DFT results

When dissociation of adsorbed SiH2Cl2 into adsorbed SiH2Cl and an adsorbed Cl atom on Si-terminated IrSi(011) (axes b < a < c) is calculated with RPBE//rev-vdW-DF2 (remark: not checked against measurements), the reaction energy relative to isolated adsorbed species, without coadsorbate interactions is -1.56 eV.

We ran harmonic transition-state theory on optB88-vdW//rev-vdW-DF2 on WBr(ads) + H(ads) → W(ads) + HBr(ads) on Si-terminated tetragonal WSi2(112) (remark: the same calculation in rev-vdW-DF2 missed its lab check on barriers; no saddle was found on the path) and found that its base-10 logarithm of the per-site forward rate constant in s⁻¹ at 200 °C and unit coverages is -16.5, its base-10 logarithm of the per-site forward rate constant in s⁻¹ at 300 °C and unit coverages is -11.1 and its base-10 logarithm of the per-site forward rate constant in s⁻¹ at 400 °C and unit coverages is -7.3.